r2SCAN+rVV10 predicts that Ba2ZrS4 in I4/mmm has a computed Kane energy at the minimum direct band gap of 0.00 eV. r2SCAN+rVV10 gives Ag2PdI4 in Cmce a crystallographic density D_x of 6.41 g/cm3, a decomposition energy (negative if stable) of 24 meV per atom and a crystal binding energy relative to isolated atoms of 2.62 eV/atom.